Sc4CNO2 in No. 139, (100) surface, 6.7 Å thick by MS1 → work function Φ 2.05 eV
CdLiPSe4 in No. 82 by MGGAC → electron band mass 1.11 m₀
yttrium gallium silicide (Y3GaSi3) in No. 44, neutral Si vacancy (V_{Si}) (9-fold site), 35-atom host supercell, chemical potentials taken from the elemental phases by PET-OMAD-S (machine-learned potential) → defect formation energy 1.81 eV
nickel palladium carbide (NiPd5C2) in No. 5 by HSE06 → enthalpy of formation 0.10 eV atom⁻¹
manganese zinc iron oxide (MnZnFe4O8) in No. 216, neutral O vacancy (V_{O}) (next to 3 Fe and 1 Mn), 28-atom host supercell, chemical potentials taken from the elemental phases by HSE06 (remark: doubtful: it includes the strain energy of another functional's geometry) → defect formation energy 3.99 eV
strontium calcium tin silicide (Sr6Ca6SnSi5) in No. 174 by r²SCAN → mass density 3.031 g/cm^3, average distance from each atom to its closest neighbor 3.192 angstrom, unit-cell edge length a 8.149 angstrom, unit cell dimension c 9.768 angstrom, average distance between Sn and its 9 nearest neighbours 3.394 angstrom, average distance between Si and its 9 nearest neighbours 3.297 angstrom
scandium zirconium nitride (ScZr3N4) in No. 221 by PBEsol → atomic volume 11.6 Å3/atom
GaBN2 in Amm2 by LAK → electron band mass 0.56 m₀
SnGeO4 in No. 12, neutral Ge vacancy (V_{Ge}), 36-atom host supercell, chemical potentials taken from the elemental phases by SevenNet-l3i5 (machine-learned potential) → defect formation energy 10.20 eV
PbAt2 in No. 186, sheet, 1-layer by rVV10 → ionization potential (IP) 5.99 eV
CoN2O2I in No. 62 by GAM → computed largest energy gap near the Fermi level 1.271 eV, computed E_gap (HOMO-LUMO) 1.271 eV
Hf2SnGeO8 in Pm, N substituting for O (site 5 of 8), 1 in 16 by SevenNet-l3i5 (machine-learned potential) → energy of substitution 5.29 eV
FrLiAg2S2 in C2/m by HSE06+BSE → lowest direct exciton binding energy 0.677 eV, lowest optically allowed excitonic transition energy 2.719 eV, strong-absorption onset (α = 10 μm⁻¹) 2.575 eV, optical reflectance for 589 nm light 15.93 %, refractive index at 589 nm 2.329
In2Na2AsP in No. 2 by LDA (remark: doubtful: it includes the strain energy of another functional's geometry) → excess enthalpy over a mechanical mixture of C2/m NaInP and C2/m NaInAs 0.660 meV atom⁻¹
lanthanum yttrium molybdenum oxide (LaYMo2O8) in No. 119 by MS0 (remark: doubtful: it includes the strain energy of another functional's geometry) → enthalpy of formation -2.76 eV atom⁻¹
zirconium scandium silicide (Zr5Sc3Si) in No. 42 by HSE06 → DOS within ~0.4 eV of E_F 0.913 states/eV per atom, excess enthalpy over a mechanical mixture of I4/mmm Sc8Si and I4/mmm Zr8Si 2.060 meV atom⁻¹
fluorite-type Al2Pt, Ir on the Pt site (Ir_{Pt}), 1/8 substitution by LDA → DOS within ~0.4 eV of E_F 0.404 states/eV per atom
Zr2Ti3RuN6 in C2/m by r²SCAN+D3(BJ) → enthalpy of formation -1.56 eV atom⁻¹
gallium vanadium oxide (Ga3VO7) in No. 160 by r²SCAN → unit-cell edge length a 8.090 angstrom, unit cell dimension c 6.962 angstrom
lead cadmium sulfide (Pb2CdS3) in No. 71 by PBEsol → computed bandgap energy 0.37 eV
GeS2 in No. 43, Sn on the Ge site (Sn_{Ge}) (site 1 of 2), 1/12 substitution by HSE06 → cell length b 23.04 angstrom, mean distance between the dopant and its 4 nearest neighbours 2.404 angstrom
V-Cr-Mn compound V4CrMn in No. 123, (110) surface, 8.1 Å thick by HSE12s → DOS within ~0.2 eV of E_F 0.756 states/eV per atom
Ti-Ta-Mn-Ir compound TiTaMnIr, (110) film, approximately 9 Å thick by LDA (remark: doubtful) → net magnetic moment μ 0.00 μ_B/atom
Ni-In-Sn compound Ni6InSn in No. 123, neutral Ni vacancy (V_{Ni}) (next to 4 In and 8 Ni), 32-atom host supercell, chemical potentials taken from the elemental phases by r²SCAN (remark: doubtful: it includes the strain energy of another functional's geometry) → defect formation energy 0.98 eV
Hf2Ti4In3 in C2/m by r²SCAN → DOS within ~0.4 eV of E_F 0.876 states/eV per atom
VTi3C2N2 in No. 123, neutral vanadium vacancy (Vac_{V}), 32-atom host supercell, chemical potentials taken from the elemental phases by PET-OMAD-S (machine-learned potential) → defect formation energy 4.79 eV
Hg2CdSeTe2 in No. 44, (100) surface, 11.3 Å thick by vdW-DF3-opt1 → CBM depth below vacuum 4.77 eV
calcium lanthanum silicide (CaLa2Si2) in No. 127, Ga on the Si site (Ga_{Si}), 1/12 substitution by PBEsol → DOS within ~0.4 eV of E_F 0.658 states/eV per atom
Ba2Pt, (11-20) film, about 9 Å thick, with Cu for the outermost Pt by sX-LDA (remark: doubtful: this k-mesh is coarse for a metal) → work function Φ 2.59 eV
hafnium manganese boride (Hf2MnB2) in No. 127 by PBEsol → B_0 222 GPa
sodium lithium silver iodide (NaLi2AgI4) in No. 121, (100) surface, 6.6 Å thick by LDA (remark: doubtful: it includes the strain energy of another functional's geometry) → surface energy per unit area 0.40 J m-2
Au-Ag compound AuAg in No. 187, (11-20) surface, 7.1 Å thick by r²SCAN (remark: doubtful) → DOS within ~0.2 eV of E_F 0.349 states/eV per atom